Simulation summary

- BiSbTe3 [Pmn21]: r²SCAN+D3(BJ) ΔEf -0.2 eV/atom
- Sr2ZnO2I2 [I4/mmm, #139], 2D slab, thickness 1 layer: MACE-MPA-0+D3(BJ) (machine-learned potential) ΔEf -2.1 eV/atom
- BaCuSn [C2/m, #12]: HSE (remark: doubtful: it includes the strain energy of another functional's geometry) ΔEf -0.4 eV/atom
- Sr3CaGe2O8 [Amm2, #38]: WC (remark: doubtful: it includes the strain energy of another functional's geometry) ΔEf -2.6 eV/atom
- Ni3PtO8 [P-3m1]: HSE (remark: doubtful: it includes the strain energy of another functional's geometry) ΔEf -0.6 eV/atom
- cupric molybdate [C2/c, #15]: GGA-PBEsol ΔEf -1.5 eV/atom; vs experiment: CuMoO4 (P-1): formation enthalpy = -225 kcal/mol (298 K)
- Na3Ba2SrAsSb2 [Amm2, #38]: MS0 ΔEf -0.9 eV/atom
- Sc8AgGa2 [C2/m]: HSE (remark: doubtful: it includes the strain energy of another functional's geometry) ΔEf -0.3 eV/atom